DFT results

Formula & Symmetry & Method & Result \\
\hline
Cd$_2$TeSe & #160 & Boltzmann equation in r2SCAN & off-diagonal share of the lattice thermal conductivity at 300 K from r2SCAN Boltzmann transport 1.61 %; ratio of κ$_L$ in the most conductive direction to that in the least conductive at 300 K (Boltzmann transport, r²SCAN) 1.02; minimum over directions of the lattice thermal conductivity κ$_l$ at 300 K from r2SCAN Boltzmann transport 4.25 W m⁻¹ K⁻¹; average phonon linewidth-to-frequency ratio at 300 K from the Boltzmann transport equation with r2SCAN 3.02 %; isotropic average of the lattice thermal conductivity tensor at 300 K (Boltzmann transport, r2SCAN meta-GGA) 4.31 W m⁻¹ K⁻¹ \\
K$_3$GdI$_6$ & #14 & HSE06 & calculated energy band gap 4.21 eV \\